{"compound": "PdSnTe", "space_group": "P2_13, No. 198", "method": "DFT-r2SCAN", "formation energy [eV/atom]": -0.4}
{"compound": "full-Heusler ScPd2Sn(110)", "method": "DFT-r2SCAN", "work function [eV]": 4.0}
{"compound": "Hf5In2B8", "space_group": "R-3m, No. 166", "method": "DFT-r2SCAN", "magnetic moment [μB/atom]": 0.0}
{"compound": "Ti3Mo3Re", "space_group": "Pnma", "method": "DFT-r2SCAN", "shear modulus [GPa]": 47, "Young's modulus [GPa]": 130}